formula, symmetry, case, functional, computed bandgap [eV], expt.
orthorhombic TeO2 (tellurium dioxide), "Fdd2, orthorhombic", +3% biaxial strain in the (001) plane, HSE, 4.1, unstrained TeO2 (amorphous): optical gap = 3.79 eV (UV optical absorption)
tetragonal Sc-Ag compound Sc2Ag3, "I4/mmm, tetragonal", at 10 GPa, MS2, 0.0, -